{"compound": "LuCdZn₂As₃(0001) surface", "space_group": "P3̄m1, trigonal", "method": "r2SCAN", "surface energy [J/m²]": 0.17}
{"compound": "La₅Nd₃O₁₂(001) surface", "space_group": "I2₁2₁2₁, orthorhombic", "method": "r2SCAN", "surface energy [J/m²]": 1.57}